Crystal & Space group & Case & Method & Remark & Result \\
\hline
Ca2ScPt7P3 & I-4m2 & point defect Sc_Pt^× (site 2 of 4), supercell of 26 atoms & r2SCAN+D3(BJ)-ATM & - & electronic density of states near the Fermi level (within about 0.4 eV) 0.328 states/eV per atom \\
2Ha-tantalum(IV) selenide & - & point defect Te_Ta, site fraction 1/8 & HSE06+D3(BJ) & doubtful: this method may have relaxed the cell to another structure than the given one & electronic density of states near the Fermi level (within about 0.4 eV) 0.320 states/eV per atom \\
NiAl3 & Pnma & Ga substituting for Ni, 1 in 8 & HSE03+SOC & - & electronic density of states near the Fermi level (within about 0.4 eV) 0.226 states/eV per atom \\
NaGdCoWO6 & P21 & Li substituting for Co, 1 in 4 & DFT-HSE06 & - & electronic density of states near the Fermi level (within about 0.4 eV) 0.000 states/eV per atom; net magnetic moment of the simulation cell (spin only) 38 μ_B; highest spin magnetic moment among all atomic sites 6.947 μ_B \\
Ca4Al3Si & Pmm2 & point defect V_Ca^× (next to 5 Al and 2 Si), supercell of 32 atoms & r2SCAN+D3(BJ) & - & electronic density of states near the Fermi level (within about 0.4 eV) 0.555 states/eV per atom \\
RhCoCu2Al6 & P3m1 & - & DFT-r2SCAN & - & electronic density of states near the Fermi level (within about 0.4 eV) 0.332 states/eV per atom \\
SrHfP2 & R3m & Te substituting for P (6-fold site), 1 in 14 & DFT-PBEsol & - & electronic density of states near the Fermi level (within about 0.4 eV) 0.219 states/eV per atom \\
PtCu6 & R-3m & neutral Pt vacancy, 28-atom cell & SG4 & - & electronic density of states near the Fermi level (within about 0.4 eV) 0.321 states/eV per atom \\